Al4Hf3C6 (R-3m) was studied in r2SCAN, where its energy of formation equals -0.67 eV/atom. the Sc-Ti-Sn compound ScTi6Sn6 (P6/mmm) was studied in PBE, where its energy of formation equals -0.40 eV/atom. Within WC, calcium strontium titanium oxide (CaSrTi2O6) (P4mm) is found to have an energy of formation of -3.35 eV/atom. B1 indium nitride was studied in PBEsol, where its energy of formation equals -0.02 eV/atom. In experiments on InN (P63mc), the formation enthalpy is -4.8 kcal/mol (298 K). Within PBE+D4, sodium barium indium phosphide (NaBaIn3P4) (P-43m) is found to have an energy of formation of -0.22 eV/atom. Within PBEsol, Nb3CN2 (P-3m1) is found to have an energy of formation of -1.02 eV/atom. Within AM05, cobalt silver silicide (CoAgSi2) (Pmn21) (remark: doubtful: it includes the strain energy of another functional's geometry) is found to have an energy of formation of -0.07 eV/atom. Within PBEsol, GaB4N3P2 (R3m) is found to have an energy of formation of -0.41 eV/atom. Within MACE-MPA-0 (machine-learned potential), nickel cobalt boride (NiCo2B) (Pnma) is found to have an energy of formation of -0.19 eV/atom. MnGa2S4 (manganese thiogallate) (I-4) was studied in PET-OMat-S (machine-learned potential), where its energy of formation equals -0.68 eV/atom. Within WC, PdSe (P63/mmc) is found to have an energy of formation of -0.29 eV/atom. SiO2 (I4/mmm) was studied in r2SCAN (remark: doubtful: it includes the strain energy of another functional's geometry), where its energy of formation equals -3.03 eV/atom. In the lab, SiO2 (phase not stated) shows a formation enthalpy of -217.7 kcal/mol (298 K, crystalline). Within r2SCAN, the Th-Hg compound ThHg2 (P63/mmc) is found to have an energy of formation of -0.37 eV/atom. Within MACE-MPA-0 (machine-learned potential), Ti2Ir3Pt3B2 (P4mm) is found to have an energy of formation of -0.41 eV/atom. NbPtSSe3 (P3m1) was studied in PBE (remark: doubtful: it includes the strain energy of another functional's geometry), where its energy of formation equals -0.60 eV/atom. hafnium titanium silicide (HfTi3Si8) (C222) was studied in PBEsol, where its energy of formation equals -0.64 eV/atom. Within PBEsol, InAl2GaP3Sb (P1) is found to have an energy of formation of -0.31 eV/atom. Within PBE, thulium manganese silicide (Tm3Mn4Si4) (Immm) is found to have an energy of formation of -0.52 eV/atom. Within RPBE, Ba2CaWO6 (barium calcium tungstate) (I4/m) (remark: doubtful: it includes the strain energy of another functional's geometry) is found to have an energy of formation of -2.83 eV/atom. TiPtS2Se2 (P2/m) was studied in LDA (remark: doubtful: it includes the strain energy of another functional's geometry), where its energy of formation equals -0.89 eV/atom. Within PBE, SnTeO4 (Cmmm) is found to have an energy of formation of -1.20 eV/atom. Within LDA, titanium zirconium nitride (TiZr2N3) (P-3m1) is found to have an energy of formation of -2.15 eV/atom. the Ti-In compound TiIn (P4/mmm) was studied in PBE, where its energy of formation equals -0.15 eV/atom. ZrSiC2 (P63mc) was studied in PBE, where its energy of formation equals -0.04 eV/atom. zinc-blende tin carbide was studied in PET-OMAD-S (machine-learned potential), where its energy of formation equals 0.76 eV/atom. the Li-Cd-Au-Sn compound LiCdAuSn (F-43m) was studied in optB88-vdW (remark: doubtful: it includes the strain energy of another functional's geometry), where its energy of formation equals -0.23 eV/atom. the Pt-Cu-Al compound PtCuAl4 (Cmmm) was studied in r2SCAN, where its energy of formation equals -0.38 eV/atom. Within PET-OMat-S (machine-learned potential), Sc2In2GaN5 (R3m) is found to have an energy of formation of -0.66 eV/atom. ruthenium palladium platinum germanide (RuPdPt2Ge4) (Pm) was studied in PBE (remark: doubtful: it includes the strain energy of another functional's geometry), where its energy of formation equals -0.42 eV/atom. cadmium zinc selenide (Cd2ZnSe3) (P3m1) was studied in PBE (remark: doubtful: it includes the strain energy of another functional's geometry), where its energy of formation equals -0.61 eV/atom. the Sc-Y compound ScY (R-3m) was studied in PBE, where its energy of formation equals 0.08 eV/atom. Sc3CuS3Te2 (P-62m) was studied in PBE, where its energy of formation equals -1.05 eV/atom.